bare W(110) vs. a-SiO2 (4.1 OH/nm²), initial uptake of methoxo(methyl)bis(methylcyclopentadienyl)hafnium after the inhibitor bis(dimethylamino)dimethylsilane (100 Pa; a full layer wherever it stays), precursor at 10 Pa by transition-state theory on rev-vdW-DF2//r²SCAN+rVV10 (no better than guessing on published processes) (remark: this method missed its lab check on sticking probabilities; first steps on ideal surfaces, not a film's selectivity; one patch of a glass that a learned potential made; the reference surface relaxed to a lower form; the slab has a lower form; this approach missed its lab check on selectivity; uptake on SiO2 may be too high; uptake on W(110) may be too high) -> log10 of the uptake rate ratio of W(110) to SiO2 at 150 °C 0.7, log10 of the uptake rate ratio of W(110) to SiO2 at 250 °C 0.2